Calculated properties

[GGA-PBE] Nd2RuAl3 in R-3m: atomic volume = 20.4 Å³ per atom
[HSE] SrPbF6 in R-3: calculated lowest direct bandgap = 5.14 eV
[vdW-DF3-opt2] Bi2GeTe4 in R-3m: net magnetization = 0.00 μ_B/atom
[r²SCAN] La3EuIr2Si6 in P6/mmm: net magnetization = 0.00 μ_B/atom